First-principles data

Calculations on Mo(NMe2)4 adsorbed on bare β-Mo2N(001) (not dissociated, surface concentration 0.69E14 cm-2) with vdW-DF2 (remark: the same calculation in r2SCAN+rVV10 missed its lab check; the surface is metastable, as it has a lower form) yield an Ead (negative values indicate attraction to the surface) of -2.68 eV.
Calculations on adsorbed CHF3 on CH3-terminated amorphous SiO2, with 4.1 CH3 per nm² bonded to surface Si (not dissociated, surface concentration 0.69E14 cm-2) with HSE06-D3//r²SCAN+rVV10 (remark: not checked against measurements; one small patch, and a learned potential made the glass) yield an Ead (negative values indicate attraction to the surface) of -0.37 eV.
Calculations on SiPh(OMe)3 adsorbed on TiN(111), with a full layer of NH in the places of the next N (coverage 0.68 per nm², intact) with vdW-DF2 (remark: not checked against measurements; an idealized termination) yield an Ead (negative values indicate attraction to the surface) of -0.81 eV.
With r²SCAN+rVV10 in VASP, we obtain for AlMe2(OiPr) adsorbed on bare anatase TiO2(101) (not dissociated, surface concentration 0.86E14 cm-2) (remark: not checked against measurements; counts from the monomer, though the vapour can be largely dimers) an Ead (negative values indicate attraction to the surface) of -2.70 eV.
With r²SCAN+rVV10//rev-vdW-DF2, we obtain for CH2CCH2 on the (0001) surface of ruthenium (remark: the same calculation in rev-vdW-DF2 missed its lab check) an adsorption energy, with more negative values meaning stronger binding of -2.88 eV and an E_form using CH4 gas and H2 gas as references of 2.32 eV.
With r²SCAN+rVV10, we obtain for SiMe3(OMe) adsorbed on fluorinated monoclinic HfO2(-111), with 18.3 F per nm² (not dissociated, surface concentration 0.76E14 cm-2) (remark: not checked against measurements; the surface is metastable, as it has a lower form; a bond of the surface opens) an Ead (negative values indicate attraction to the surface) of -1.20 eV.
With rev-vdW-DF2, we obtain for trimethyl(pyrrolidino)silane adsorbed on W(110), with half a layer of O in threefold hollows (2×1) (not dissociated, surface concentration 0.88E14 cm-2) (remark: not checked against measurements) an Ead (negative values indicate attraction to the surface) of -0.92 eV.
With rev-vdW-DF2, we obtain for CH3NCNCH3* on Si-terminated CoSi2(111) (remark: this method missed its lab check) an adsorption energy, with more negative values meaning stronger binding of -2.44 eV and an E_form (ref. CH4(g), NH3(g), H2(g)) of 2.88 eV.